Calculated properties

cubic HI$_3$Na$_4$ [Pm$\bar{3}$m]
functional: LDA
remark: doubtful: the cell and its end members may not have kept one structure
E$_{mix}$ (ref. NaI and NaH, both Fm$\bar{3}$m): 122.8 meV/atom